Calculated properties

* Ca3Ni7Ga2 in R-3m: DFT-r2SCAN reflectance (450 nm) 47 %, reflectance (550 nm) 58 %, reflectance (633 nm) 63 %, reflectance (650 nm) 64 %
* BaIrAl in Pnma: DFT-r2SCAN reflectance (450 nm) 48 %, reflectance (550 nm) 52 %, reflectance (633 nm) 52 %, reflectance (650 nm) 51 %
* TaMo2Se6 in C2/m: r2SCAN+rVV10 reflectance (450 nm) 36 %, reflectance (550 nm) 35 %, reflectance (633 nm) 35 %, reflectance (650 nm) 36 %
* HfRhGe2 in Pbam: DFT-r2SCAN reflectance (450 nm) 48 %, reflectance (550 nm) 48 %, reflectance (633 nm) 48 %, reflectance (650 nm) 47 %
* SrCa2Pd in Pnma: DFT-r2SCAN reflectance (450 nm) 46 %, reflectance (550 nm) 62 %, reflectance (633 nm) 69 %, reflectance (650 nm) 70 %
* Sc2Zn5In in Cmcm: DFT-r2SCAN reflectance (450 nm) 42 %, reflectance (550 nm) 48 %, reflectance (633 nm) 60 %, reflectance (650 nm) 61 %
* SrTiNiP2 in I-4m2: DFT-r2SCAN reflectance (450 nm) 37 %, reflectance (550 nm) 43 %, reflectance (633 nm) 38 %, reflectance (650 nm) 36 %
* Ca3CuGa3Ge2 in P-62m: DFT-r2SCAN reflectance (450 nm) 56 %, reflectance (550 nm) 64 %, reflectance (633 nm) 60 %, reflectance (650 nm) 57 %
* La2SnSe in I41/amd: r2SCAN+rVV10 reflectance (450 nm) 34 %, reflectance (550 nm) 36 %, reflectance (633 nm) 34 %, reflectance (650 nm) 34 %
* LaMnNiSi2 in I-4m2: DFT-r2SCAN reflectance (450 nm) 46 %, reflectance (550 nm) 49 %, reflectance (633 nm) 47 %, reflectance (650 nm) 48 %
* rocksalt LaSb in Fm-3m: r2SCAN+rVV10 reflectance (450 nm) 38 %, reflectance (550 nm) 37 %, reflectance (633 nm) 35 %, reflectance (650 nm) 35 %
* Mg6Cu16Si7-type Nb6Ni16Ge7: DFT-r2SCAN reflectance (450 nm) 51 %, reflectance (550 nm) 55 %, reflectance (633 nm) 58 %, reflectance (650 nm) 59 %
* CuZnGa in F-43m: DFT-r2SCAN reflectance (450 nm) 60 %, reflectance (550 nm) 69 %, reflectance (633 nm) 83 %, reflectance (650 nm) 84 %
* YAu2Ge2 in I4/mmm: DFT-r2SCAN reflectance (450 nm) 52 %, reflectance (550 nm) 52 %, reflectance (633 nm) 50 %, reflectance (650 nm) 50 %
* HfCo2Ga5 in I4/mmm: DFT-r2SCAN reflectance (450 nm) 47 %, reflectance (550 nm) 50 %, reflectance (633 nm) 50 %, reflectance (650 nm) 50 %
* MgIr2Ga in P4/mmm: DFT-r2SCAN reflectance (450 nm) 46 %, reflectance (550 nm) 46 %, reflectance (633 nm) 45 %, reflectance (650 nm) 44 %